ZnCoSnO4 (Imma), at T = 300 K by r2SCAN+U -> frequency at which the normalised accumulated lattice thermal conductivity for 100 nm crystallites reaches 50% 87 cm-1, frequency at which the normalised accumulated lattice thermal conductivity for 100 nm crystallites reaches 90% 237 cm-1